First-principles data

With DFT-r2SCAN, we obtain for the (110) surface plane of orthorhombic Gd3GaO6 in Cmc21 a VBM depth below vacuum of 5.36 eV.

Calculations on the (101) surface of Ba5SrMg2Si4O16 in C2/m with DFT-r2SCAN yield a VBM depth below vacuum of 3.78 eV.

With r2SCAN+rVV10, we obtain for the (010) surface plane of orthorhombic cesium metazirconate in Cmce a VBM depth below vacuum of 3.81 eV.

With DFT-r2SCAN, we obtain for the (102) surface of BiCuOS in P4/nmm a VBM depth below vacuum of 4.02 eV.

With DFT-r2SCAN, we obtain for the (100) surface plane of orthorhombic Ba3Si4Te in Pnma a VBM depth below vacuum of 3.10 eV.

With r2SCAN+rVV10, we obtain for the (011) surface plane of orthorhombic Ba2SiS3F2 in Pnma a VBM depth below vacuum of 5.05 eV.

With DFT-r2SCAN, we obtain for the (001) surface plane of tetragonal CaV4O9 in P4/n a VBM depth below vacuum of 3.69 eV.

Calculations on the (11-20) surface plane of rhombohedral MgWN2 in R3m with r2SCAN+rVV10 yield a VBM depth below vacuum of 4.12 eV.

Calculations on the (001) surface plane of tetragonal Sr4As2O in I4/mmm with r2SCAN+rVV10 yield a VBM depth below vacuum of 3.24 eV.

Calculations on the (10-10) surface plane of wurtzite boron nitride with r2SCAN+rVV10 yield a VBM depth below vacuum of 6.67 eV.

With DFT-r2SCAN, we obtain for the (001) surface plane of orthorhombic CuNbS3 in Pnma a VBM depth below vacuum of 5.84 eV.

In experiments on SnS2 (P-3m1), the ionisation energy is 6.44 eV (single crystal, 300 K, slight surface contamination, possible band bending, XPS). Calculations on the (0001) surface of SnS2 in P-3c1 with r2SCAN+rVV10 yield a VBM depth below vacuum of 7.16 eV.